Formula & Space group & Case & Functional & Remark & Result \\
\hline
rhombohedral InSbTe₃ & R3m, No. 160 & neutral Sb self-interstitial, 35-atom cell, chemical potentials of the pure elements & PBE+D3(BJ) & - & energy of formation 1.7 eV \\
rhombohedral HgCdSeTe & R3m, No. 160 & In substituting for Cd, 1 out of 7 & TPSS & doubtful: it includes the strain energy of another functional's geometry & substitutional energy 0.3 eV \\
cubic In₃Li & Pm3̄m, No. 221 & Ge substituting for In, 1 out of 24 & AM05 & - & density of states within about 0.4 eV of the Fermi energy 0.373 states/eV per atom \\
Al3As2Sb & Cm & Ge substituting for Al (next to 3 As and 1 Sb), 1 in 15 & PBEsol+D3 & - & theoretical maximum bandgap in the neighbourhood of the Fermi energy 0.642 eV; theoretical energy separation between the highest filled and lowest empty states 0.000 eV \\
hexagonal PtLi₂ & P6/mmm, No. 191 & (112̄0) slab, 6.3 Å thin film & PBE+SOC & - & density of states within about 0.2 eV of the Fermi energy 0.329 states/eV per atom \\
tetragonal Li₂KPS₄ & I4̄2m, No. 121 & (100) slab, 16.3 Å thin film & PBE & - & theoretical E_g^dir 2.404 eV \\
rhombohedral ordered PbTe₀.₅S₀.₅ & R3̄m, No. 166 & - & PBE & - & length of lattice vector a 4.441 Å; cell parameter along the c axis 21.78 Å; density ρ 7.687 g/cm³; mean NN distance 3.092 Å; smallest interatomic separation 3.038 Å \\
trigonal ordered SnSe₀.₅S₁.₅ & P3̄m1, No. 164 & neutral Se-on-Sn antisite defect (next to 4 S and 2 Se), 36-atom supercell & PBEsol+D3(BJ) & - & theoretical maximum bandgap in the neighbourhood of the Fermi energy 0.952 eV; theoretical energy separation between the highest filled and lowest empty states 0.952 eV \\
rhombohedral TaTiCN & R3m, No. 160 & neutral N-on-C antisite defect, 28-atom cell, chemical potentials of the pure elements & r2SCAN & - & energy of formation -1.0 eV \\
monoclinic Ti₂ZrHfS₈ & P2, No. 3 & - & SevenNet-l3i5 (machine-learned potential) & - & enthalpy of formation -1.3 eV/atom \\
trigonal VTi₂CN₂ & P3m1, No. 156 & - & PBEsol & - & density of states within about 0.4 eV of the Fermi energy 0.443 states/eV per atom \\
hexagonal HfN & P6₃/mmc, No. 194 & - & LDA & - & density of states within about 0.2 eV of the Fermi energy 0.264 states/eV per atom \\